Computed values

1. Fe2Ni (space group P-3m1), -3.6% biaxial strain in the (0001) plane, other dimensions held: PBE average nearest-neighbor distance ⟨d_NN⟩ 2.373 Å, shortest Ni–neighbor distance in the first coordination shell 2.403 Å, distance from nickel to the furthest atom in its first coordination sphere 2.461 Å
2. WMoO6 (space group Imma), +3.6% shear strain between [010] and [001]: r2SCAN average nearest-neighbor distance ⟨d_NN⟩ 1.811 Å, shortest Mo–neighbor distance in the first coordination shell 1.719 Å, distance from molybdenum to the furthest atom in its first coordination sphere 1.898 Å
3. PtHfS2Se2 (space group P2/m), fixed TiPtS2Se2 cell: PBE+D3(BJ) average nearest-neighbor distance ⟨d_NN⟩ 2.478 Å, mean Hf-site bond distance (CN = 6) 2.595 Å
4. PbSbS2Br (space group C2/m), +2% uniaxial strain along [100], other dimensions held: PBEsol average nearest-neighbor distance ⟨d_NN⟩ 2.720 Å, shortest Pb–neighbor distance in the first coordination shell 2.917 Å, distance from lead to the furthest atom in its first coordination sphere 2.980 Å